CsBaRhH6 (space group F-43m) by r2SCAN shifted to the HSE06 gap -> refractive index at long wavelengths 1.90, electronic permittivity 3.61, refractive index at 589 nm 1.96, Abbe number 23, onset of direct absorption at 1 per μm 4.03 eV, computed onset above band gap 0.00 eV
Ti9Co2Ru18B8 (space group P4/mbm) by r²SCAN -> mean Bader basin volume (Ti) 9.2 Å³, mean Bader basin volume (Co) 10.8 Å³, mean Bader basin volume (Ru) 16.3 Å³, mean Bader basin volume (B) 7.4 Å³
Sc2MgZn16 (space group R3m) by r²SCAN -> electrons per atom (filled shells, Sc 3d) 2.4, band centre from the Fermi level (filled shells, Sc 3d) -1.56 eV, electrons per atom (filled shells, Zn 3d) 10, band centre from the Fermi level (filled shells, Zn 3d) -7.88 eV
LuIrGe (space group Pnma) by r²SCAN -> shear modulus 76.7 GPa, Young's modulus 198 GPa, Poisson ratio 0.29, density 13.7 g/cm³, hydrostatic bulk modulus 155 GPa, universal anisotropy index 0.25
Pd12InGa3 (space group P4/mmm) by r²SCAN -> mean Bader basin volume (Pd) 15.8 Å³, mean Bader basin volume (In) 14.5 Å³, mean Bader basin volume (Ga) 12.0 Å³
SrZn2N2 (space group P-3m1) by r²SCAN -> electron density of states mass 0.14 m_e, effective density of conduction states at 300 K 1.2e+18 per cm³, distance to the next conduction band 2.39 eV, hole mass 0.76 m_e, hole density of states mass 1.5 m_e, effective density of valence states at 300 K 4.5e+19 per cm³
AgAl5 (space group P4/mmm) by r²SCAN -> volume 16.1 Å³/atom
hexagonal tungstia (space group P6/mmm) by HSE06 -> computed band gap 1.75 eV; vs expt.: WO3 (hexagonal, P6/mmm): optical gap 3.17 eV (nanostructure, hydrothermal nanosheet film grown with 20% ethanol, UV-Vis Tauc plot)
Ca2RhAg3 (space group R-3m) by r²SCAN -> permittivity at 633 nm (ε1) -6.6, permittivity at 633 nm (ε2) 22
BaAgInF6 (space group P312) by r²SCAN -> bulk modulus 50 GPa
Ca6Zn2O (space group P21/c) by r²SCAN -> magnetisation 0.003 T, spin polarisation at Fermi level -6 %
BiZnO2F (space group P21/m) by r2SCAN+rVV10 -> elastic constant (C11) 41.4 GPa, elastic constant (C12) 23.6 GPa, elastic constant (C13) 33.8 GPa, elastic constant (C22) 151 GPa, elastic constant (C23) 105 GPa, elastic constant (C33) 110 GPa